First-principles data

crystal, method, remark, ΔE for moving the solute from its most stable bulk W site to the segregation site (negative = downhill) [eV]
in-plane diffusion of H in the Σ3 (111)/[11̄0] symmetric tilt GB of BCC W, DFT-r2SCAN, this method missed its lab check, -1.18